DFT results

HSE predicts that Cs<sub>2</sub>K<sub>2</sub>LiInSn<sub>3</sub> (P1, No. 1) has a theoretical min. direct gap of 0.97 eV and a theoretical energy gap including spin-orbit interaction of 0.79 eV.
r²SCAN predicts that Ba<sub>2</sub>Cu<sub>2</sub>Se<sub>3</sub> (C2, No. 5) has a theoretical band gap E<sub>g</sub> of 1.17 eV.
r2SCAN+rVV10 predicts that VMnSb (P4/nmm, No. 129) has a calculated density of 7.22 g/cm3, an energy relative to competing phases of 76 meV/atom, a cohesive energy E<sub>c</sub> of 3.91 eV/atom and a density of states at the Fermi level of 0.68 per eV per atom.
r²SCAN gives Zr<sub>4</sub>TaWTc<sub>4</sub>C<sub>5</sub> (P4mm, No. 99) a rigidity modulus of 158.8 GPa and a modulus of elasticity in tension of 398 GPa.